tetragonal Hg₂MgSeTe₂ [No. 119], (100) slab, t_film = 4.6 Å
functional: HSE06
computed min. direct gap: 1.970 eV

monoclinic Al₁₀As₂Sb₅P₃ [No. 6]
functional: PET-OMAD-S (machine-learned potential)
formation energy from the elements: -0.28 eV per atom

tetragonal HfZrN₂ [No. 123]
functional: WC
B_0: 280 GPa

MgSiO3 [R3c], (11-20) surface, 9.8 Å film
functional: LDA
remark: doubtful: it includes the strain energy of another functional's geometry
surface energy per unit area: 1.66 J m⁻²